AgCuAl2 (P-6m2), +3% biaxial strain in the (10-10) plane; EAM (force field); strain-induced change in total energy 10.76 meV/atom; average in-plane normal stress (+ tensile, − compressive) 3.501 GPa
GeSnC2 (R3m, No. 160), +2.4% uniaxial deformation along [0001], cell otherwise fixed; PET-OMat-S (machine-learned potential); strain-induced change in total energy 7.181 meV/atom; uniaxial stress σ (positive in tension) 6.275 GPa
KGaSe2 (I-42d, No. 122), ε_biax = +1.6% in the (001) plane; RPBE; strain-induced change in total energy 3.351 meV/atom; average in-plane normal stress (+ tensile, − compressive) 0.656 GPa
SnGe3 (P3m1, No. 156), ε_biax = +1.6% in the (0001) plane; PET-OMat-S (machine-learned potential); strain-induced change in total energy 4.820 meV/atom; average in-plane normal stress (+ tensile, − compressive) 1.787 GPa
WV3O8 (Pmmm, No. 47), applied [010]–[001] shear of +6.75%; PET-OMat-S (machine-learned potential) (remark: doubtful: it relaxed to a cell whose proportions differ from the given one's by over 8%); strain-induced change in total energy 7.795 meV/atom; shear stress τ 3.362 GPa
NbW3Se6Te2 (Pm), -0.8% uniaxial strain along [010]; optB88-vdW; strain-induced change in total energy 0.690 meV/atom; uniaxial stress σ (positive in tension) -1.159 GPa
WMoS2Se2 (P3m1, No. 156), ε_biax = -1% in the (0001) plane; PBE+D3(BJ); strain-induced change in total energy 3.046 meV/atom; average in-plane normal stress (+ tensile, − compressive) -2.678 GPa
InSc3O6 (R3, No. 146), (0001) biaxial strain, ε∥ = +2%, ε⊥ = 0; PBE; strain-induced change in total energy 11.99 meV/atom; average in-plane normal stress (+ tensile, − compressive) 7.899 GPa
Sc3GaAlN5 (I4mm, No. 107), (001) biaxial strain, ε∥ = +1.5%, ε⊥ = 0; MACE-MPA-0+D3(BJ) (machine-learned potential); strain-induced change in total energy 6.837 meV/atom; average in-plane normal stress (+ tensile, − compressive) 6.712 GPa
magnesium germanium nitride (P3m1, No. 156), ε_biax = -1.5% in the (0001) plane; LDA; strain-induced change in total energy 5.568 meV/atom; average in-plane normal stress (+ tensile, − compressive) -5.327 GPa
Hf4CoCu (C2/m, No. 12), -1.5% uniaxial strain parallel to [010]; MACE-MPA-0 (machine-learned potential); strain-induced change in total energy 1.943 meV/atom; uniaxial stress σ (positive in tension) -2.272 GPa
CoNi3Si2 (P21/m), +3.6% biaxial strain in the (001) plane, other dimensions held; PET-OMat-S (machine-learned potential); strain-induced change in total energy 35.47 meV/atom; average in-plane normal stress (+ tensile, − compressive) 13.19 GPa
Co2Cu3 (R-3m, No. 166), ε_biax = -3% in the (0001) plane; EAM (force field); strain-induced change in total energy 22.66 meV/atom; average in-plane normal stress (+ tensile, − compressive) -11.48 GPa
PtNi2 (P2/m), +1.5% biaxial strain in the (001) plane, other dimensions held; EAM (force field); strain-induced change in total energy 7.387 meV/atom; average in-plane normal stress (+ tensile, − compressive) 6.358 GPa
Si3H (P-3m1, No. 164), (0001) biaxial strain, ε∥ = +2%, ε⊥ = 0; LDA; strain-induced change in total energy 8.649 meV/atom; average in-plane normal stress (+ tensile, − compressive) 3.872 GPa
Ba2HfPbO6 (P4/mmm, No. 123), +2.4% uniaxial strain parallel to [001]; r2SCAN+SOC; strain-induced change in total energy 6.045 meV/atom; uniaxial stress σ (positive in tension) 5.165 GPa
HgIn (R-3m, No. 166), (0001) biaxial strain, ε∥ = +2.4%, ε⊥ = 0; r2SCAN+SOC (remark: doubtful); strain-induced change in total energy 6.074 meV/atom
Hf4Se3S5, sheet, +1.2% biaxial strain in its plane; PBEsol; strain-induced change in total energy 2.521 meV/atom; mean in-plane 2D stress (positive = tensile) 1.082 N/m
Mo2S3Se (P3m1, No. 156), +1.5% uniaxial strain parallel to [1-100]; MACE-MPA-0+D3(BJ) (machine-learned potential); strain-induced change in total energy 3.221 meV/atom; uniaxial stress σ (positive in tension) 3.714 GPa
zinc blende copper monochloride (F-43m, No. 216), ε_biax = +0.75% in the (110) plane; PBEsol; strain-induced change in total energy 0.277 meV/atom; average in-plane normal stress (+ tensile, − compressive) 0.311 GPa
PbZnSe2 (R-3m, No. 166), ε_biax = -3.6% in the (0001) plane; PBEsol; strain-induced change in total energy 18.47 meV/atom; average in-plane normal stress (+ tensile, − compressive) -3.671 GPa
WMoO6 (Pmm2, No. 25), applied [010]–[100] shear of +2.25%; SevenNet-l3i5 (machine-learned potential); strain-induced change in total energy 1.354 meV/atom; shear stress τ 1.326 GPa
NiCuAl (P3m1, No. 156), ε_biax = +3.6% in the (10-10) plane; PET-OMAD-S (machine-learned potential); strain-induced change in total energy 21.57 meV/atom; average in-plane normal stress (+ tensile, − compressive) 7.437 GPa
InAl3O6 (R3), +1% biaxial strain in the (0001) plane; PBEsol+D3(BJ); strain-induced change in total energy 2.855 meV/atom; average in-plane normal stress (+ tensile, − compressive) 4.778 GPa
MnNi2Cu (Cmmm, No. 65), +0.5% uniaxial strain parallel to [100]; PET-OMat-S (machine-learned potential) (remark: doubtful: it relaxed to a cell whose proportions differ from the given one's by over 8%); strain-induced change in total energy 0.111 meV/atom; uniaxial stress σ (positive in tension) 0.643 GPa
SnZnSSe, atomically thin sheet, uniaxially strained in-plane by -2%, normal to a shortest lattice vector; PBEsol; strain-induced change in total energy 0.526 meV/atom; in-plane uniaxial stress (+ tensile, − compressive) -0.156 N/m
CaPd2P2 (I4/mmm, No. 139), ε_biax = +3% in the (001) plane; PET-OMat-S (machine-learned potential); strain-induced change in total energy 12.20 meV/atom; average in-plane normal stress (+ tensile, − compressive) 3.646 GPa
orthorhombic tridymite (silicon(IV) oxide) (C2221, No. 20), +1.5% uniaxial strain parallel to [010]; PBEsol; strain-induced change in total energy 0.693 meV/atom; uniaxial stress σ (positive in tension) 0.991 GPa
GaBP2 (R3m, No. 160), ε_biax = +1.6% in the (0001) plane; PET-OMat-S (machine-learned potential); strain-induced change in total energy 5.383 meV/atom; average in-plane normal stress (+ tensile, − compressive) 3.294 GPa
wolframite-type scandium orthoniobate, ε_biax = +2% in the (001) plane; PET-OMAD-S (machine-learned potential); strain-induced change in total energy 7.962 meV/atom; average in-plane normal stress (+ tensile, − compressive) 5.331 GPa
cubic strontium dichloride, applied [110]–[001] shear of +2.25%; MACE-MPA-0+D3(BJ) (machine-learned potential); strain-induced change in total energy 0.444 meV/atom; shear stress τ 0.226 GPa
Sn3Ge4Si3 (Cm, No. 8), ε_biax = -3% in the (001) plane; MACE-MPA-0 (machine-learned potential); strain-induced change in total energy 12.73 meV/atom; average in-plane normal stress (+ tensile, − compressive) -2.717 GPa